Computed values

Calculations on Li6CoV(CO3)2(PO4)2 (No. 6) with r²SCAN+U yield a nearest neighbours (C–O) of 1.28 Å, a nearest neighbours (P–O) of 1.52 Å, a nearest neighbours (Li–O) of 1.87 Å, a nearest neighbours (Co–O) of 2.04 Å and a nearest neighbours (V–O) of 2.06 Å.